Calculated properties

PET-MAD-S 1.6 (machine-learned potential) predicts that the (112̄0) facet of Ba₂ZnAl in R3m, rhombohedral (4.5 Å thick film) has a surface energy of 0.50 J/m².
r2SCAN+SOC gives the (100) surface of SrPdAuSn2 in P4/nmm (9.3 Å film) (remark: doubtful: it includes the strain energy of another functional's geometry) a surface energy of 0.77 J/m².